compound; case; method; max. bond angle C-W-N [degrees]
gaseous W(CO)4(NCMe); name: (acetonitrile)tetracarbonyltungsten; ωB97X-D3(BJ); 167
gaseous W(CO)3(N2); name: tricarbonyl(dinitrogen)tungsten; ωB97X-D3(BJ); 178